Task: estimate the B2GP-PLYP-D3(BJ)//ωB97X-D3(BJ) result for the Ru(CO)2⁺ + I + 2e⁻ channel in electron ionization of gaseous RuI(CO)2 (remark: not checked against measurements).
Answer: thermochemical threshold energy at 0 K 10.49 eV